First-principles data

AlGeTe3 (R-3) | DFT-HSE06 | computed smallest direct band-gap energy Eg,dir: 1.83 eV